Calculated properties

According to HSE06@PBE, an isolated sheet of Sb₂SeTe₂ (in-plane ε_xx = ε_yy = +1%) (remark: doubtful) has a calculated minimum vertical band gap of 1.289 eV.